Simulation summary

WC run on monoclinic TaNb₂AsP₂ (Cm, no. 8) (remark: doubtful: it includes the strain energy of another functional's geometry) finished: formation energy = -0.93 eV atom⁻¹
DFT (PBEsol) run on h-MgO (112̄0), 7.0 Å film finished: valence band maximum below the vacuum level = 5.35 eV [measured: MgO (Fm-3m): ionisation energy 9.1 eV (UPS)]
PBE+D3(BJ) run on hexagonal NbMoS₄ (P6̄m2, no. 187), antimony-on-molybdenum substitution, 1 in 4 finished: cell length a = 3.305 angstrom, length of lattice vector c = 11.85 angstrom, average distance from the dopant site to its 6 nearest neighbors = 2.566 angstrom, ΔV_atom/V_atom = 4.218 %
DFT (PBEsol) run on tetragonal HfZrN₂ (110) (P4/mmm, no. 123), 6.9 Å film (remark: doubtful: it includes the strain energy of another functional's geometry) finished: γ_surf = 1.68 J/m^2
HSE06@PBE run on InGa4P5 (Cm) finished: calculated direct gap Eg,dir = 2.263 eV
r2SCAN meta-GGA run on rock salt ZrN (Fm3̄m, no. 225), oxygen-on-nitrogen substitution, 1 in 16 finished: substitution energy E_sub = -1.47 eV
HSE06@PBE run on rhombohedral K₄PtPd (112̄0) (R3̄m, no. 166), 5.4 Å film finished: calculated direct gap Eg,dir = 1.494 eV
SCAN run on low quartz (SiO₂), (0001) face, 9.2 Å film finished: valence band maximum below the vacuum level = 8.74 eV [measured: SiO2 (amorphous): ionisation energy 9.4 eV]
DFT-LDA run on monoclinic In₅GaTe₂Se₄ (Cm, no. 8), freestanding sheet, 1 layer (remark: doubtful) finished: conduction band minimum below the vacuum level = 4.62 eV
r2SCAN meta-GGA run on orthorhombic Y₂Sc₃Al₃N₈ (Pmm2, no. 25) finished: highest zone-center phonon frequency of the computed cell = 743.4 cm^-1
DFT (PBEsol) run on cubic Co (Fm3̄m, no. 225), substitutional nickel dopant, 3.7% Ni finished: cell length a = 3.462 angstrom, average distance from the dopant site to its 12 nearest neighbors = 2.453 angstrom, ΔV_atom/V_atom = -0.126 %
r2SCAN meta-GGA run on tetragonal SiS₂, neutral sulfur-site vacancy, 24-atom cell, S-rich finished: E_f = 2.55 eV
MACE-MPA-0 (machine-learned potential) run on orthorhombic HfWCo (Fmmm, no. 69) (remark: without LO-TO splitting) finished: highest Γ-point phonon frequency = 207 cm^-1
DFT (PBE) run on hexagonal CsMgCl₃, neutral native cesium interstitial, 30-atom cell finished: greatest distance moved by any host atom = 2.396 angstrom
DFT (PBEsol) run on trigonal InGaN₂ (P3m1, no. 156), neutral interstitial oxygen atom, 36-atom cell finished: greatest distance moved by any host atom = 0.605 angstrom
PET-OMat-S (machine-learned potential) run on trigonal Sc₂InN₃ (101̄0) (P3̄m1, no. 164), 5.6 Å film finished: γ_surf = 2.40 J/m^2
DFT (PBE) run on Ru5Ni (Pmn21) finished: frequency of the lowest Γ-point optical mode (negative values denote imaginary frequencies) = 79.43 cm^-1
r2SCAN+SOC run on hexagonal Ta₂AsP (P6̄m2, no. 187) finished: near-Fermi-level density of states (DOS, window half-width ≈ 0.4 eV) = 0.146 states/eV per atom
r2SCAN meta-GGA run on tetragonal Ti₂NbN₃ (I4/mmm, no. 139), tin-on-niobium substitution, 1 in 5 finished: substitution energy E_sub = 5.15 eV
r2SCAN+rVV10 run on monoclinic W₄S₃O₅ (Cm, no. 8), freestanding sheet, 1 layer finished: cleaving energy = 0.29 J/m^2
DFT (PBEsol) run on LiF (Fm-3m), neutral Li interstitial, 54-atom cell, Li-rich (remark: doubtful: it includes the strain energy of another functional's geometry) finished: E_f = 4.76 eV
LAK run on cubic RuGe (Pm3̄m, no. 221), neutral ruthenium-site vacancy, 32-atom cell, Ru-rich (remark: doubtful: it includes the strain energy of another functional's geometry) finished: E_f = 1.39 eV
r2SCAN meta-GGA run on Ag2Al3, (001) film, about 10 Å thick (on the ordered crystal's own axes) finished: calculated Eg = 0.00 eV
DFT (PBEsol) run on monoclinic La₂PtAuAl₆ (010) (Cm, no. 8), 8.7 Å film finished: γ_surf = 1.44 J/m^2